Calculated properties

When an AuCu2In2Ni(11-20) slab (space group P3m1, #156) (6.6 Å thick film) is calculated with DFT (LDA) (remark: doubtful: it includes the strain energy of another functional's geometry), the surface formation energy is 1.4 J/m2.
We ran DFT (r2SCAN) on the point defect Hf_La (6-fold site) in La4O12Ti3 (space group R-3, #148) (1/8 substitution) and found that its total magnetization of the cell is 1 μ_B and its maximum atom-resolved spin moment is 0.275 μ_B.
When thortveitite-type As2Mg2O7 is calculated with HSE06@PBE, the calculated smallest valence-to-conduction band gap at the same k-point is 4.928 eV.
We ran DFT (LDA) on 1T-TiS2 (space group P-3m1) (under +3% of biaxial strain in the (0001) plane) and found that its density of states within about 0.4 eV of the Fermi energy is 0.231 states/eV per atom.
When ordered Al0.25In0.75P (space group P-43m, #215) is calculated with PBE+D4, the compression modulus is 71 GPa.
When ordered InSe0.5S0.5 (space group P6_3mc, #186) is calculated with optB88-vdW, the directional harmonic mean hole mass ⟨1/m_h*⟩⁻¹ is 0.175 m₀.
When a TaTiW2(010) slab (space group Cmm2, #35) (9.0 Å thick film) is calculated with DFT (LDA), the calculated bandgap energy is 0.0 eV.
When a rocksalt SbY(001) slab (space group Fm-3m, #225) (9.2 Å thick film) is calculated with PET-OMat-S (machine-learned potential), the surface formation energy is 0.5 J/m2.